| formula | space group | theory | remark | result |
|---|---|---|---|---|
| MgICl | P21/m | r2SCAN+rVV10 | - | energy above hull 30 meV/atom; cohesive energy 3.22 eV/atom; density 3.51 g/cm³; formation energy with spin-orbit coupling -1.686 eV/atom |
| tetragonal NbFe2Ni | No. 123 | DFT-r2SCAN | - | interband ε2 (0.5 eV) 35; interband ε2 (0.75 eV) 32; interband ε2 (1 eV) 29; interband ε2 (1.25 eV) 25; interband ε2 (1.5 eV) 33; interband ε2 (2 eV) 41 |
| tetragonal Sr2FeSnO6 | No. 123 | r2SCAN+U | - | daylight through a 10 nm film 81 %; width of hyperbolic range 0.00 eV; mean interband ε2 from 800 to 2500 nm 2.4 |
| tetragonal CaMg2Pd9 | No. 123 | DFT-r2SCAN | - | absorption of a small sphere in water (400 to 700 nm) 18 μm²/μm³; absorption of a small sphere in water (700 to 1350 nm) 5.8 μm²/μm³ |
| orthorhombic CaMg6Al | No. 38 | DFT-r2SCAN | - | plasma frequency 4.98 eV; rms Fermi velocity 7.23 ×10⁵ m/s; resistivity times mean free path 15.2 ×10⁻¹⁶ Ω m²; lowest plasma frequency 4.62 eV; highest plasma frequency 5.58 eV; resistivity times mean free path along best axis 12.9 ×10⁻¹⁶ Ω m² |
| K2Pt(H2O2)(CN)4 | C2/c | DFT-r2SCAN | - | gap slope with pressure -426 meV/GPa; calculated gap slope with log volume 7.02 eV; calculated least direct gap slope with log volume 7.02 eV; hydrostatic bulk modulus 16.5 GPa |
| cubic Ir3Sn7 | No. 229 | DFT-r2SCAN | - | mean Bader charge (Ir) -1.29 e; mean Bader charge (Sn) 0.55 e |
| monoclinic TiSeO3F2 | No. 14 | r2SCAN+rVV10 | - | electron effective mass 11.00 electron masses |
| Rb2KLuCl6 | Fm-3m | r2SCAN+rVV10 | - | electron effective mass 0.46 electron masses |
| triclinic C4H6O2S2 | No. 2 | r2SCAN+rVV10 | - | energy above hull 133 meV/atom; cohesive energy 4.42 eV/atom; density 1.72 g/cm³ |
| tetragonal BaCuAgSb2 | No. 129 | r2SCAN+rVV10 | - | resistivity times mean free path along worst axis 58.3 ×10⁻¹⁶ Ω m² |
| orthorhombic Y6Rh5Zn | No. 71 | DFT-r2SCAN | - | calculated band gap 0.00 eV |
| rhombohedral Sc5Al2 | No. 166 | DFT-r2SCAN | - | field gradient Vzz (Al) -0.05 ×10²¹ V/m²; field gradient's asymmetry (Al) 0.00; quadrupole coupling size (Al) 0.183 MHz; highest NQR line (Al) 0.055 MHz |
| monoclinic CuCd(SeO3)2 | No. 14 | DFT-r2SCAN | - | elastic constant (C11) 91.7 GPa; elastic constant (C12) 36.6 GPa; elastic constant (C13) 37.8 GPa; elastic constant (C22) 45.4 GPa; elastic constant (C23) 23.8 GPa; elastic constant (C33) 78.7 GPa |
| tetragonal Ba2In7Sn | No. 115 | DFT-r2SCAN | - | absorption of a small sphere in water (400 to 700 nm) 13 μm²/μm³; absorption of a small sphere in water (700 to 1350 nm) 4.5 μm²/μm³ |
| CsMnInI4 | P21/m | r2SCAN+U+rVV10 | - | largest spin moment within a sphere 4.48 μB |
| orthorhombic Ca3YS4 | No. 47 | DFT-r2SCAN | - | reflectance (450 nm) 10 %; reflectance (550 nm) 6 %; reflectance (633 nm) 3 %; reflectance (650 nm) 2 % |
| orthorhombic TaV3Mo8 | No. 65 | DFT-r2SCAN | - | shear modulus 97.0 GPa; Young's modulus 257 GPa; Poisson ratio 0.33; density 10 g/cm³; hydrostatic bulk modulus 249 GPa; universal anisotropy index 0.48 |
| monoclinic RbPrBeF6 | No. 11 | DFT-HSE06 | 4f levels left out | calculated band gap 9.53 eV |
| orthorhombic Tl2BaIrO6 | No. 31 | DFT-r2SCAN | - | magnetic moment 0.11 μB per atom |
| Ba2Pd4Zn3Sn | P-4m2 | DFT-r2SCAN | - | absorption of a small sphere in water (400 to 700 nm) 29 μm²/μm³; absorption of a small sphere in water (700 to 1350 nm) 5.4 μm²/μm³ |
| trigonal KUVCl6 | No. 163 | DFT-HSE06 | - | calculated band gap 3.25 eV |
| hexagonal Rb3V2Br9 | No. 194 | r2SCAN+U+rVV10 | - | electron mass (in the ab plane) 1.9 m_e; electron mass (along c) 1.4 m_e |
| Rh2TeSCl2 | Cm | r2SCAN+rVV10 shifted to the HSE06 gap | - | calculated onset above band gap 0.25 eV; onset of direct absorption at 10 per μm 2.44 eV; direct absorption at 589 nm 1.6 per μm; efficiency of an ideal solar cell 0.5 μm thick by direct absorption 20.7 % |